First-principles data

* Ca2Mn3FeC4 (space group C2): PET-OMat-S (machine-learned potential) Hill-averaged shear modulus GH 72.51 GPa, isotropic Young's modulus in the Voigt–Reuss–Hill (VRH) scheme 191.6 GPa, maximum phonon frequency at Γ (simulation cell) 699.2 cm-1, ΔE_mix vs. Fddd CaFe2C2 and Fddd CaMn2C2 3.642 meV atom⁻¹, Poisson's ratio (Voigt–Reuss–Hill average) 0.321, polycrystalline P-wave velocity 7.400 km/s
* CsRbMgFeH6 (space group P3m1): PET-OMat-S (machine-learned potential) Hill-averaged shear modulus GH 10.82 GPa, isotropic Young's modulus in the Voigt–Reuss–Hill (VRH) scheme 27.62 GPa, maximum phonon frequency at Γ (simulation cell) 1538 cm-1, ΔE_mix vs. P-3m1 Rb2MgFeH6 and P-3m1 Cs2MgFeH6 1.454 meV atom⁻¹, Poisson's ratio (Voigt–Reuss–Hill average) 0.276, polycrystalline P-wave velocity 3.360 km/s